compound & case & theory & remark & result \\
\hline
free-standing (111) slab of monoclinic (P21/c) ZrO2 with 5 cation layers & per face and per 49 Å² cell: 2 O exchanged, each for 2 F & one-shot HSE06 on r2SCAN+rVV10 orbitals and geometries & not checked against measurements; the k-mesh can miss a band edge & ionisation potential averaged over the two faces 9.22 eV; mean of the top- and bottom-surface EAs 3.73 eV; calculated bandgap (counting any surface states) 5.49 eV \\
freestanding (111)-oriented Hf0.5Zr0.5O2 thin film 5 cation layers thick, cut from the ferroelectric orthorhombic Pca2_1 phase & [001] polar axis, alternating Hf/Zr cation planes, F⁻ adsorption on the positive face and F-for-O substitution on the negative face, 3 of each per 91 Å² (1×2) cell & one-shot HSE06 on r2SCAN+rVV10 orbitals and geometries & not checked against measurements; the k-mesh can miss a band edge & IE (positive polar face) 7.76 eV; ionization energy (IE) at the face with negative polarization charge 7.16 eV; electron affinity of the positive polar surface 2.54 eV; Eea (negatively polarised face) 1.95 eV; calculated bandgap (counting any surface states) 5.21 eV \\
a free-standing (010) film of 8 cation layers cut from polar orthorhombic (Pca21) HfO2 & polar axis c, bare & HSE06 on r2SCAN+rVV10 geometries & this method missed its lab check; the k-mesh can miss a band edge & bulk-referenced ionization potential (average of the two surfaces) 8.57 eV \\
free-standing rutile (P42/mnm) GeO2(110) slab with 4 cation layers & (2×1) surface cell of 36 Å², 2 H2O adsorbed per side & r2SCAN+rVV10 & the same calculation in HSE06 missed its lab check; sensitive to the arrangement of H; the k-mesh can miss a band edge & bulk-referenced ionization potential (average of the two surfaces) 6.99 eV \\
unsupported (0001) slab of corundum-type α-Al2O3 (space group R-3c) containing 8 cation layers & clean surfaces, biaxial strain ε = +2%, indices of the 4.8 × 4.8 × 13.0 Å bulk cell & r2SCAN+rVV10 & the same calculation in HSE06 missed its lab check; the k-mesh can miss a band edge & bulk-referenced ionization potential (average of the two surfaces) 6.94 eV \\
8-cation-layer unsupported (110) slab of anatase TiO2 (space group I41/amd) & unpassivated & r2SCAN+rVV10 & the same calculation in HSE06 missed its lab check; the k-mesh can miss a band edge & bulk-referenced ionization potential (average of the two surfaces) 7.20 eV \\
slab model of the tetragonal HfO2 (101) surface (P42/nmc, free-standing, 6 cation layers) & planes indexed in a 3.6 Å × 3.6 Å × 5.2 Å cell, no surface passivation, 2 substitutional Gd (Hf site, top cation layer) and 1 vacant O site per 45 Å² cell & r2SCAN+rVV10 & not checked against measurements; the doped film is only metastable; the k-mesh can miss a band edge; 4f levels left out & ionization potential (IP) at the face nearest the dopants 6.93 eV; ionization energy I of the face farther from the dopants 7.08 eV; EEA at the dopant-side face 2.44 eV; electron affinity χ on the far side of the film 2.58 eV; calculated bandgap (counting any surface states) 4.50 eV \\
unsupported w-ZnO(10-10) film (P6_3mc, 6 cation layers) & equilibrium in-plane lattice, per-area values based on the as-cut area, adsorbate-free & r2SCAN+rVV10 & the same calculation in HSE06 missed its lab check; the k-mesh can miss a band edge & bulk-referenced ionization potential (average of the two surfaces) 6.23 eV \\
substrate-free cubic CeO2 film (Fm-3m fluorite phase, (110) orientation, 8 cation layers) & 2 added O (peroxo) per side per 42 Å² cell & one-shot HSE06 on r2SCAN+rVV10 orbitals and geometries & not checked against measurements; the k-mesh can miss a band edge & ionisation potential averaged over the two faces 6.58 eV \\
free-standing (0001) film of 5 cation layers cut from layered hexagonal (P63/mmc) GaN & bare slab, Miller indices for a 3.3 × 3.3 × 4.7 Å cell & r2SCAN+rVV10 & the same calculation in HSE06 missed its lab check; the k-mesh can miss a band edge & bulk-referenced ionization potential (average of the two surfaces) 5.00 eV \\